DFT results

NbSn2Se6 (C2/m, No. 12)
functional: rev-vdW-DF2
electronic DOS in a window of about ±0.2 eV centered on the Fermi energy: 0.287 states/eV per atom

HfTiSb (P-62m, No. 189)
functional: TASK
electronic DOS in a window of about ±0.2 eV centered on the Fermi energy: 1.129 states/eV per atom

NbNi3 (Pmmn)
functional: r2SCAN+rVV10+SOC
electronic DOS in a window of about ±0.2 eV centered on the Fermi energy: 0.622 states/eV per atom

uranium monoantimonide (USb) (Fm-3m, No. 225)
functional: HSE
electronic DOS in a window of about ±0.2 eV centered on the Fermi energy: 0.193 states/eV per atom
degree of spin polarisation around E_F: 59.61 %
largest atomic spin magnetic moment: 2.768 Bohr magnetons
experiment: ordered moment = 2.82 μB (rock-salt, for U, neutron scattering)